First-principles data

Er2Ni2Ga (space group Immm, No. 71) | r²SCAN | interband imaginary permittivity ε″ at 3 eV 13 | interband imaginary permittivity ε″ at 5 eV 7.0
CsYAuTe3 (space group Cmcm) | r2SCAN+rVV10 | ħω_p 2.03 eV | Fermi velocity v_F (rms) 3.73 ×10⁵ m/s | ρλ 50.4 ×10⁻¹⁶ Ω m² | plasma frequency along the direction where it is lowest 0.30 eV | Drude plasma energy (maximum over directions) 2.57 eV | ρ_0λ along the best axis 28.4 ×10⁻¹⁶ Ω m²
K2Zn3SnP4 (space group Cm, No. 8) | r²SCAN | E(VB) − E(VB−1) 0.05 eV
Cu2GaSeS2 (space group Cc, No. 9) | r²SCAN | C44 22.3 GPa | C55 26.3 GPa | C66 35.2 GPa | C15 11.8 GPa | C25 -12.5 GPa | C35 -0.4 GPa
Pd3Zn (space group Pmmn, No. 59) | r²SCAN | intensity reflection coefficient at 450 nm 55 % | intensity reflection coefficient at 550 nm 60 % | intensity reflection coefficient at 633 nm 62 % | intensity reflection coefficient at 650 nm 62 %
MgRh2Ga3 (space group Cmmm, No. 65) | r²SCAN | ħω_p 5.85 eV | Fermi velocity v_F (rms) 8.88 ×10⁵ m/s | ρλ 13.6 ×10⁻¹⁶ Ω m² | plasma frequency along the direction where it is lowest 5.33 eV | Drude plasma energy (maximum over directions) 6.68 eV | ρ_0λ along the best axis 11.8 ×10⁻¹⁶ Ω m²
ScSe2 (space group P-1) | r2SCAN+rVV10 shifted to the HSE06 gap | calculated onset–gap separation (E_onset − E_gap) 0.67 eV | photon energy hν at the 10 per micron onset of direct absorption 2.37 eV | α at 589 nm (direct transitions only) 0.00 per μm | ideal PCE at 0.5 μm absorber thickness (direct transitions only) 10.7 %
ScRe2O6 (space group P2_1/c, No. 14) | HSE06 | calculated energy gap including spin-orbit interaction 0.00 eV